Computed values

Within RPBE + Boltzmann transport, monoclinic CoGe [C2/m] (remark: the same calculation in r2SCAN missed its lab check) is found to have a phonon-limited electrical resistivity along the a axis at 673 K, ρ_xx of 138 μΩ-cm, an intrinsic (phonon) resistivity ρ_yy along b at 673 K of 17.8 μΩ-cm, a phonon-limited resistivity at 673 K, zz component of 106 μΩ-cm, a xz element of the intrinsic (phonon) resistivity tensor at 673 K of 5.98 μΩ-cm and a direction-averaged phonon-limited resistivity at 673 K of 41.2 μΩ-cm.

LaCu₂Si₂ [I4/mmm] was studied in PBEsol + Boltzmann transport (remark: the same calculation in r2SCAN missed its lab check), where its ρ_a(673 K), phonon-limited equals 28.8 μΩ-cm, its phonon-limited electrical resistivity along c at 673 K equals 27.5 μΩ-cm and its direction-averaged phonon-limited resistivity at 673 K equals 28.4 μΩ-cm.